- RuW5N6 [I4/mmm, tetragonal]: DFT (r2SCAN) bulk modulus 364 GPa
- TiP-type ZrAs: DFT (r2SCAN) net magnetic moment 0.00 μB per atom
- Bi2Si4O11 [P42/m, tetragonal]: DFT (r2SCAN) formation energy -2.48 eV per atom
- CuCd2AlTe4 [I-42m, tetragonal], H_{i}: the study of a defect (r2SCAN+rVV10, against HSE06's band edges) defect's formation energy in mid-gap, under the growth that favours it 1.76 eV